Computed values

Q: What does PET-MAD-S 1.6 (machine-learned potential) give for Ba3Hf3Al2 in #115 (at 1.5 GPa)?
A: The volume per atom is 28.2 Å³ per atom.

Q: What does HSE06@PBE give for ordered Sn0.125Si0.875 in #6?
A: The computed direct gap E_g,dir is 0.789 eV.

Q: What does GGA-PBEsol give for MgZnSe2 in P3m1?
A: The a-axis lattice constant is 4.081 angstrom, the unit-cell edge length c is 6.707 angstrom, the D_calc is 4.250 g/cm³, the ⟨d_NN⟩ is 2.472 angstrom, the smallest first-neighbour distance of magnesium is 2.526 angstrom and the longest Mg–neighbour distance in the first coordination sphere is 2.581 angstrom.

Task: estimate the LDA result for InN in F-43m (+1% uniaxial strain along [111]).
Answer: energy relative to the unstrained structure 1.020 meV atom⁻¹ and tension-positive uniaxial stress 2.094 GPa